Computed values

formula & space group & system & method & remark & result \\
\hline
additional vanadium atom in the amorphous Si3N4 matrix & - & charge q = 0, average of all cells & HSE06 on r2SCAN geometries & not checked against measurements; a learned potential made the glass; the guest binds to a flaw of the glass in some cells; a lower path may be missing & barrier to diffuse 10 Å from its lowest-energy site 3.74 eV \\
gas-phase addition pathway from Nb((CH3)3CN)(N(CH3)2)3 + Si2H6 to Nb(SiH3NC(CH3)3)(N(CH3)2)3(SiH3) & - & - & ωB97X-D3(BJ) & - & q(Nb) (Hirshfeld, product) 0.71 e; Hirshfeld partial charge on Si at the reaction center of the product 0.29 e \\
perovskite SrZrO3 with 4 Hf for Zr in 8 formula units & - & one quasi-random cell, stress-free, space group P-1 & r2SCAN+rVV10 & not checked against measurements & maximum atomic displacement of O relative to its ideal position 0.46 Å \\
bare GaN(10-10) & - & surface N atom (bonded to 3 Ga, and to Pt of the adsorbate; level with the adsorbate-free surface's top heavy atom) beside intact adsorbed Pt(MeCp)Me3, coverage 1.01 per nm² & HSE06 ΔSCF on r2SCAN+rVV10 geometries & its lab check passed, but had no case like this; partly dissociated, with a bond stretched by over 18%; at best metastable, as a reacted form is lower & N 1s binding energy (referenced to the vacuum level of the adsorbate-free surface, calibrated to one measured line) 401.52 eV; N 1s binding energy shift relative to the substrate peak -0.27 eV \\
(0001) face of beta-Si3N4 carrying 6.0 OH sites and 6.0 NH sites per nm² & - & band of the O-H stretch of hydrogen-bonded OH bonded to Si (3 modes per cell) at the reacting site before the step O-H* + HfCl4 → O-HfCl3* + HCl, simulation cell of 1.5 nm² & GGA-PBEsol & - & mean bond length ⟨r⟩ of the stretching bonds 0.995 Å \\
wet-chemical scission of the aluminum silicate model compound SiF3–OAl(OH)2(H2O) at its Si–O linkage by F⁻ in aqueous medium & - & plus 3 explicit H2O, etchant conc. 1 M, proceeding associatively on a path other than the lowest found & PBE0-D3(BJ)/SMD//B3LYP-D4 & this method missed its lab check; the metal has fewer neighbors than in many solids, so may react far more easily than its film; the metal may hold too few waters; forms with a further bridge, which can be much lower, were left out & effective activation Gibbs energy at 25 °C (maximum rise above the lowest preceding minimum, reactants included) 41.4 kJ mol⁻¹ \\
gas-phase reaction Li(allyl) → Li + allyl & - & - & a collision-limit estimate on CCSD(T)//PBE0-D3(BJ) & not checked against measurements; the program warned about an electronic state & log10 of the upper limit to the high-pressure-limit rate constant (s⁻¹) at 300 °C -2.6; log10 of the upper limit to the high-pressure-limit rate constant (s⁻¹) at 400 °C 0.2 \\
amorphous In-Ga-Zn-O (In:Ga:Zn = 4:1:1) & - & O atom (bonded to 4 In; 3.17 Å from the defect) at an O vacancy with one H 4.0 Å away (charge -1; as H on metal; the missing O was bonded to 4 In; the metals nearest to the vacant site are In at 1.7 Å, In at 1.9 Å, In at 2.0 Å, Zn at 3.7 Å and Ga at 3.8 Å) & r²SCAN & such values missed their lab check; a learned potential made the glass; metals trap two of the electrons, and in HSE06 such forms are almost never as stable as charge +1 & oxygen-17 quadrupolar coupling C_Q -2.24 MHz; quadrupole asymmetry parameter η 0.70 \\
zero-bias MIM junction of FE HfO2(111) (Pca2_1) with Ru(0001) on both sides & - & 6 cation planes thick, hcp Ru strained to fit the film, abrupt single-domain model, polarization counted from cubic fluorite, with 1/2 O added for each outermost cation at its top interface, polarized toward the top interface & r2SCAN+rVV10 & not checked against measurements & P⊥(mid-film)/P⊥(bulk) 120 % \\
gaseous BiMe2 & - & name: dimethylbismuth & G0W0@ωB97X-D3(BJ)//ωB97X-D3(BJ) & not checked against measurements & negative of the energy of occupied level 1 relative to vacuum, counted from the highest, degenerate levels grouped 7.5 eV; negative of the energy of occupied level 2 relative to vacuum, counted from the highest, degenerate levels grouped 9.1 eV; negative of the energy of occupied level 3 relative to vacuum, counted from the highest, degenerate levels grouped 9.4 eV; negative of the energy of occupied level 4 relative to vacuum, counted from the highest, degenerate levels grouped 10.2 eV; negative of the energy of occupied level 5 relative to vacuum, counted from the highest, degenerate levels grouped 13.8 eV; negative of the energy of occupied level 6 relative to vacuum, counted from the highest, degenerate levels grouped 14.2 eV \\
cleavage of the Si–Si bond in the Si cluster model Si(SiH3)3-SiH3 by aqueous OH⁻ & - & with 3 extra explicit water molecules and 1 M etchant, via an associative route & ωB97M-V/SMD//B3LYP-D4 & this method missed its lab check & effective activation Gibbs energy at 25 °C (maximum rise above the lowest preceding minimum, reactants included) 57.7 kJ mol⁻¹; common logarithm of the transition-state theory (TST) rate per bond per second in 1 molar etchant at 25 °C 2.7; per-bond log_10(k_TST/L mol⁻¹ s⁻¹) at 25 °C in the dilute limit 2.7 \\
reaction SiH3Cl* → SiH3* + Cl* on Ni-terminated δ-Ni2Si(100) (axes b < a < c) precovered with 2.9 CH2CHCH2 per nm² & - & A = 1.05 nm² & RPBE//rev-vdW-DF2 & not checked against measurements; the layer rearranges into a higher form than its reference, and a lower one may exist & reaction energy at infinite separation of the adsorbed species -0.03 eV \\
aqueous-phase oxidation of Al(OH)2(H2O)-SbH2 (a model cluster for AlSb) with H2O2 at the Al-Sb bond & - & stepwise oxidative pathway, 1 M etchant, 3 added explicit waters & PBE0-D3(BJ)/SMD//B3LYP-D4 & this method missed its lab check; the change with temperature is unreliable; the metal has fewer neighbors than in many solids, so may react far more easily than its film; the metal may hold too few waters; ωB97M-V's barriers on metals are below measured ones & common logarithm of the transition-state theory (TST) rate per bond per second in 1 molar etchant at 80 °C 7.8 \\
amorphous ternary oxide containing indium and zinc in a mole ratio of 2 to 1 & - & In atom (bonded to 5 O; 3.37 Å from the defect) at an O vacancy holding one H (charge -1; as H on metal; the missing O was bonded to 3 In; nearest metals In at 1.7 Å, In at 1.9 Å, In at 2.2 Å, In at 3.3 Å and In at 3.7 Å) & LAK on r2SCAN geometries & such values missed their lab check, which had only other elements; a learned potential made the glass; it may ionize in a larger cell; metals trap two of the electrons, and in HSE06 such forms are almost never as stable as charge +1; the sign means little, as η is near 1 & ¹¹⁵In NMR quadrupolar coupling parameter C_Q -211 MHz \\
amorphous ternary oxide containing indium and gallium in a mole ratio of 1 to 1 & - & O atom (bonded to 2 In and 1 Ga; 2.59 Å from the defect) at an O vacancy holding one H (charge -1; as H on metal; the missing O was bonded to 2 In and 2 Ga; nearest metals Ga at 1.9 Å, In at 2.1 Å, In at 2.2 Å, Ga at 2.3 Å and Ga at 3.6 Å) & r²SCAN & not checked against measurements; a learned potential made the glass; metals trap two of the electrons, and in HSE06 such forms are almost never as stable as charge +1; without the cell's charged background, about 0.2 eV higher per unit of positive charge; with the core hole its sign may differ & O 1s BE shift (initial state only) vs. mean O BE of the defect-free film -0.56 eV; initial-state O 1s core-level binding energy shift relative to the same atom in the defect-free structure -0.10 eV \\
InF3(01-12) & - & ligand transfer F* + Si(CH3)3(NMe2) → NMe2* + SiF(CH3)3, which hands NMe2 to a top In atom (originally bonded to 6 F), cell area 1.17 nm² & HSE06-D3(BJ)//r2SCAN+rVV10 & r2SCAN+rVV10 missed its lab check on barriers; a lower path may exist; includes a rearrangement after desorption & overall activation energy with desorption included, taken as the largest climb from any state to a later one 0.85 eV \\
HfO2 & #29 & (F_{O} + Y_{Hf}) complex, lowest-energy structure taken separately for each charge & HSE & not checked against measurements & relaxation volume for q = -2, EF at the VBM 11.1 Å^3; relaxation volume of the defect with charge -2, electron chemical potential at the CBM 8.3 Å^3; formation energy shift per percent of tensile biaxial (001) strain, q = -2, at EF = EV -112 meV/%; rate of change of formation energy with axial tensile strain, stress applied along [100] only, charge -2, electron chemical potential at the valence band maximum -3 meV/% \\
amorphous ternary oxide containing indium and zinc in a mole ratio of 1 to 1 & - & 10 non-hydroxyl O atoms (those within 4 Å of the defect) at interstitial H (charge -1; as a hydroxyl; nearest metals In at 2.2 Å, Zn at 2.3 Å, Zn at 2.3 Å, Zn at 2.5 Å and Zn at 2.8 Å) & r²SCAN & not checked against measurements; a learned potential made the glass; it may ionize in a larger cell; metals trap two of the electrons, and in HSE06 such forms are almost never as stable as charge +1; without the cell's charged background, about 0.2 eV higher per unit of positive charge & average initial-state O 1s BE shift vs. the same atoms in the defect-free cell -0.05 eV \\
a free-standing (100) film of 6 cation layers cut from polar orthorhombic (Pca21) Hf0.5Zr0.5O2 & - & polar axis c, Hf and Zr in alternate planes, 1×2 cell, bare, doped with 2 Lu for Hf and 1 O vacancy per 51 Å² cell, dopants in the outermost cation layer at the face with the lower vacuum level before doping & r2SCAN on r2SCAN+rVV10 geometries & not checked against measurements; the doped film is only metastable & Lu solution energy with bixbyite Lu2O3 as source and monoclinic HfO2 as sink 0.248 eV per Lu; doping-induced change in the vacuum-level step (face with the higher undoped vacuum level minus face with the lower) 0.68 eV \\
c-In2O3 & - & C_{O}, charge +3, spin 1/2, about C1 symmetry, nucleus: O with 4 In at 2.16 to 2.24 Å, 3.35 Å from the atom with the most spin & r2SCAN on HSE06 geometries & this charge is never the stable one; in a test radical the isotropic part was over 25% off the all-electron value & isotropic ¹⁷O HFCC -50.7 MHz; ¹⁷O dipolar hyperfine coupling T (A∥ = a_iso + 2T) -7.85 MHz \\
tungsten vacancy near the interface of amorphous HfO2 on monolayer WSe2 & - & in monolayer WSe2, 3.2 Å from interface 1, coordinated by 6 Se & TASK & one site in one model; the carrier is trapped on other atoms nearby; the defect moves or rebonds away from this site; the same calculation in HSE06 missed its lab check & ε(+2/+1) − E_VBM (monolayer WSe2) 0.31 eV; ε(+1/-1) − E_VBM (monolayer WSe2) 0.31 eV \\
amorphous In-Ga-Zn oxide (In:Ga:Zn = 3:1:1) & - & O atom (bonded to 3 In and 1 Ga; 3.48 Å from the defect) at interstitial H (charge -1; as a hydroxyl; nearest metals Ga at 2.4 Å, Zn at 2.5 Å, In at 2.6 Å, In at 2.8 Å and In at 2.9 Å) & r²SCAN & not checked against measurements; a learned potential made the glass; it may ionize in a larger cell; metals trap two of the electrons, and in HSE06 such forms are almost never as stable as charge +1; includes a lasting rearrangement of the glass; without the cell's charged background, about 0.2 eV higher per unit of positive charge; with the core hole its sign may differ & O 1s BE shift (initial state only) vs. mean O BE of the defect-free film 0.22 eV; initial-state O 1s core-level binding energy shift relative to the same atom in the defect-free structure 0.03 eV \\
Ga dangling bond back-bonded to three As atoms near the Al2O3/In0.5Ga0.5As(110) interface & - & 1.2 Å into the In0.5Ga0.5As from interface 1, the upper (110) face of In0.5Ga0.5As against Al2O3, total charge 0, reaction: Ga-H → bare Ga + H in a nearby bond & RPBE + transition-state theory with a kT/h prefactor & one path at one site in one model; the bonds that change differ from those named; an end point may not be fully relaxed; the path dips below its end; not checked against measurements & log10 of the ZPE-corrected reverse rate constant in s⁻¹ at 125 °C 8.6; log10 of the ZPE-corrected reverse rate constant in s⁻¹ at 400 °C 10.6 \\
rutile TiO2 & - & Tc_{Ti}, charge -1, spin 1, about D2h symmetry, nucleus: Ti with 6 O at 1.92 to 1.98 Å, 3.6 Å from the atom with the most spin, mean of 4 alike & PBEsol on HSE06 geometries & hardly checked against measurements for such a metal; much of the isotropic part may be the PAW potential's error; the orbital term is left out, and may be large & isotropic part of the ⁴⁷Ti hyperfine tensor 0.35 MHz \\